DFT results

RPBE on r2SCAN geometries run on orthorhombic iridium silicide (IrSi) [Pnma], vacancy-mediated W diffusion, Ir-site species + V_Ir pair, cell setting with b < a < c finished: m_W at the TS = 0.68 μB